Computed values

At the DFT-PBEsol level, Li4RuO4 in I4/m shows a volume of 10.1 Å³/atom.